Compound	Space group	System	Functional	Computed VBM–CBM gap [eV]
HfZrS3Se	Pm	sheet, 2 layers	PBE0@PBE	2.28
tetragonal HfPdBi	I4mm	-	WC	0.00
trigonal SrPb₂F₆	P-3m1	-	HSE06@PBE	5.97
trigonal HfWC	P3m1	(11-20) surface plane, t_film = 7.7 Å	PBE	0.00